Simulation summary

Crystal, System, Theory, Remark, Reaction energy (each species adsorbed separately) [eV]
*Hf(NH)I → *Hf(NH) + *I on the Hf/N-terminated HfN(100) facet, -, rev-vdW-DF2, this method puts whole depositions too far uphill; the program warned about an electronic state, 0.74
surface reaction N2H4(ads) → 2 NH2(ads) on Ir(111) with NH preadsorbed at a coverage of 7.8 nm⁻², slab area 1.03 × 10⁻¹⁴ cm² per cell, optB88-vdW//rev-vdW-DF2, "not checked against measurements; the layer rearranges into a higher form than its reference, and a lower one may exist", -0.81
Ta(NH3)Cl* → Ta(NH2)Cl* + H* on the N-terminated ε-TaN(10-11) surface, -, rev-vdW-DF2, this method puts whole depositions too far uphill, -1.57
"H atom transfer from adsorbed CHNH2 to the Al-terminated Al3Ta(110) surface, leaving CHNH*", -, r²SCAN+rVV10//rev-vdW-DF2, not checked against measurements, 0.28